We ran DFT-r2SCAN on Fe3Pt2PdNi6 (Pmm2) and found that its magnetic moment per atom is 1.27 Bohr magnetons per atom.
We ran DFT-PBEsol on Cu3Ni2Co2 (No. 44) and found that its magnetic moment per atom is 0.60 Bohr magnetons per atom.
When ZnCoMn2C (No. 123) is calculated with vdW-DF2, the magnetic moment per atom is 1.01 Bohr magnetons per atom.
When CrNa6S4 (No. 186) is calculated with SOGGA, the magnetic moment per atom is 0.36 Bohr magnetons per atom.
We ran DFT-r2SCAN on AlAg6Co (No. 123) and found that its magnetic moment per atom is 0.00 Bohr magnetons per atom.
When YGdP2 (No. 166) (-2.4% biaxial strain in the (0001) plane) is calculated with DFT-r2SCAN, the magnetic moment per atom is 1.75 Bohr magnetons per atom.
When ZrIrCo4 (F-43m) is calculated with PBEsol+SOC, the magnetic moment per atom is 0.98 Bohr magnetons per atom.
When VSn3Se8 (P-3m1) (-2.25% biaxial strain in the (0001) plane) is calculated with rMGGAC, the magnetic moment per atom is 0.08 Bohr magnetons per atom.
We ran DFT-PBEsol on MnCuRbTe2 (No. 119) and found that its magnetic moment per atom is 1.00 Bohr magnetons per atom.
We ran mBEEF on AgEuTeF (No. 129) and found that its magnetic moment per atom is 1.75 Bohr magnetons per atom.
We ran DFT-PBEsol on Ni3PtFe (No. 63) (on the lattice of FeCoNi3) and found that its magnetic moment per atom is 0.96 Bohr magnetons per atom.
When manganese aluminum (No. 221) (+0.8% biaxial strain in the (001) plane) is calculated with PBEsol+SOC, the magnetic moment per atom is 0.93 Bohr magnetons per atom.